## Ti2NbN3 (C2/m), ordered C2/m structure with 44% unlike-atom pairs
LDA results
ρ_calc: 6.696 g/cc
mean nearest-neighbour (NN) spacing: 2.099 Å
cell parameter a: 15.55 Å
lattice constant b: 2.993 Å
unit-cell edge length c: 5.210 Å
conventional-cell β: 109.4 degrees